Computed values

## Nb3Pt/a-ZrO2
r2SCAN meta-GGA results
remark: a learned potential made the glass; this method failed a lab check: effective work function on HfO₂
EWF: 4.04 eV

## ScTa/a-HfO2
r2SCAN meta-GGA results
remark: a learned potential made the glass; this method failed a lab check: effective work function on HfO₂
EWF: 3.29 eV

## Rh3Cu/a-ZrO2
r2SCAN meta-GGA results
remark: a learned potential made the glass; this method failed a lab check: effective work function on HfO₂
EWF: 4.58 eV

## Zr3Ir/a-SiO2
r2SCAN meta-GGA results
remark: a learned potential made the glass
EWF: 3.55 eV
work function Φ of the detached electrode: 3.26 eV
work of separation W_sep without relaxation: 3.02 J/m2

## Rh3Cr/a-ZrO2
r2SCAN meta-GGA results
remark: a learned potential made the glass; this method failed a lab check: effective work function on HfO₂
EWF: 4.54 eV

## SbTa/a-SiO2
r2SCAN meta-GGA results
remark: a learned potential made the glass
EWF: 4.40 eV
work function Φ of the detached electrode: 4.45 eV
work of separation W_sep without relaxation: 0.037 J/m2

## Pt3Fe/a-SiO2
r2SCAN meta-GGA results
remark: a learned potential made the glass
EWF: 5.11 eV
work function Φ of the detached electrode: 5.38 eV
work of separation W_sep without relaxation: 0.359 J/m2

## Hf3Bi/a-HfO2
r2SCAN meta-GGA results
remark: a learned potential made the glass; this method failed a lab check: effective work function on HfO₂
EWF: 3.39 eV